crystal, system, functional, remark, number of contacts per unit area between film O and electrode Al atoms [per nm²], smallest interatomic separation between film-side O and electrode-side Al [Å], "average O–Al contact length (O in the film, Al in the electrode) [Å]", number of contacts per unit area between film Hf and electrode Al atoms [per nm²], smallest interatomic separation between film-side Hf and electrode-side Al [Å], "average Hf–Al contact length (Hf in the film, Al in the electrode) [Å]"
a shorted capacitor of polar (Pca21) Hf0.5Zr0.5O2 (001) between Mo(110) electrodes, "8 cation planes thick, ordered alloy, bcc Mo strained to fit the film, abrupt single-domain model, polarization counted from cubic fluorite, with Al in place of the metal of the electrode's first plane at its top interface, polarized toward the top interface, at the interface that the polarization points toward", r2SCAN+rVV10, not checked against measurements, 7.6, 1.77, 1.81, 12.6, 2.80, 3.20